Computed values

DD-PBE0 on HSE06 geometries gives a F–In defect pair (F_i–In_Ga) in GaN (charge 0, spin 1/2, about C1 symmetry, nucleus: Ga with 4 N at 1.90 to 1.93 Å, 1.9 Å from the atom with the most spin) (remark: this charge is never the stable one; the isotropic part lacks core polarization) a Fermi contact term for ⁶⁹Ga of -102 MHz and a ⁶⁹Ga anisotropic hyperfine parameter b (A∥ = a + 2b) of 1.56 MHz.

DD-PBE0 on HSE06 geometries gives a Si–Ca defect pair (Si_Ga–Ca_Ga) in beta-Ga2O3 [C2/m] (charge +1, spin 1/2, on the Ga site with 4 O at a mean 1.84 Å and the Ga site with 6 O at a mean 2.00 Å, about C1 symmetry, nucleus: Ga with 4 O at 1.83 to 1.87 Å, 4.28 Å from the atom with the most spin) (remark: the isotropic part lacks core polarization) a Fermi contact term for ⁶⁹Ga of -5.74 MHz and a ⁶⁹Ga anisotropic hyperfine parameter b (A∥ = a + 2b) of 1.32 MHz.